DFT results

Calculations on tetragonal HfCuSiAs [P4/nmm, No. 129] with r²SCAN yield a mean interband ε2 from 800 to 2500 nm of 24. With r2SCAN+rVV10, we obtain for CaLaN [P3m1] an electrons per atom (filled shells, La 5d) of 1.9, a band centre from the Fermi level (filled shells, La 5d) of -2.54 eV, an electrons per atom (filled shells, La 4f) of 0.2, a band centre from the Fermi level (filled shells, La 4f) of -2.67 eV, an electrons per atom (filled shells, N 2p) of 4.2 and a band centre from the Fermi level (filled shells, N 2p) of -3.51 eV.